DFT results

LDA predicts that a (110)-oriented surface of V5Cr4 [I4/mmm] (12.3 Å slab) has a work function φ of 5.1 eV.
LDA gives a (100)-oriented surface of RbMgAgTe2 [I-4m2] (11.2 Å slab) a valence band maximum below the vacuum level of 4.1 eV.
PBEsol predicts that Ba2CaFeO6 [Fm-3m] has a lowest zone-center optical phonon frequency (negative if imaginary) of 106.3 cm⁻¹.
r²SCAN+rVV10 predicts that a sheet of MnSnS4 [P2/m] (3 layers) has a DOS within ~0.2 eV of E_F of 0.073 states/eV per atom, a spin polarization near the Fermi level of 35.91 % and a largest atomic spin magnetic moment of 3.278 μ_B.
LDA gives a (101)-oriented surface of Hf2Ni [I4/mcm] (10.0 Å slab) a DOS within ~0.2 eV of E_F of 1.079 states/eV per atom.
LDA gives NaBTiO4 [I-4] a calculated largest eigenvalue gap in the neighborhood of the Fermi level of 3.979 eV and a calculated E_LUMO − E_HOMO of 3.979 eV.
optB86b-vdW predicts that Hf2ZrIrAu2Al3 [Amm2] has a DOS within ~0.4 eV of E_F of 0.564 states/eV per atom.
PBEsol gives the point defect Bi_S in Ag2HgSnS2Te2 [C2] (1 out of 8) a substitutional energy of 1.2 eV.
r2SCAN gives a (010)-oriented surface of Cd2ZnSeTe2 [Cmc21] (7.6 Å slab) a calculated E_g of 1.9 eV.
LDA gives zinc orthotitanate [P4322] (remark: doubtful: it includes the strain energy of another functional's geometry) a formation enthalpy of -2.5 eV per atom. As measured, Zn2TiO4 (P4322) has a formation enthalpy of -1649.8 kJ/mol (tetragonal, 298 K).
HSE06 predicts that AgCuIn4 [Cccm] has a DOS within ~0.4 eV of E_F of 0.316 states/eV per atom.
r²SCAN+D3(BJ) predicts that the point defect Ba_Cs in CsTcCl6 [R-3m] (1 out of 4) (remark: doubtful: the average over energy may be far from the value at the Fermi level itself, and can even change the other way) has a DOS within ~0.4 eV of E_F of 0.875 states/eV per atom.